DFT results

According to DD-PBE0 on HSE06 geometries, Ni on C's site in C (space group Fd-3m) (charge -1, spin 3/2, about Td symmetry, nucleus: Ni with 4 C at 1.77 Å, part of the defect and with the most spin) (remark: not checked against measurements) has a quadrupole coupling eQVzz/h of ⁶¹Ni of 0.00 MHz.